Simulation summary

With TPSS, we obtain for TiCuAl [P6$_3$/mmc] a calculated E$_{gap}$ of 0.0 eV.
Calculations on Ti2RhN [R-3m] with r2SCAN+SOC yield an electronic DOS in a window of about ±0.2 eV centered on the Fermi energy of 0.770 states/eV per atom and an average electron speed at the Fermi level of 3.119 10⁵ m/s.
With MACE-MPA-0 (machine-learned potential), we obtain for Sr4ZnCdBi4 [Cm] (remark: without LO-TO splitting) an ω$_{max}$(Γ) of 129 cm^-1.
With PBEsol+DMFT, we obtain for Pd$_2$Ni$_2$GeSi [P4mm] a calculated E$_{gap}$ of 0.0 eV.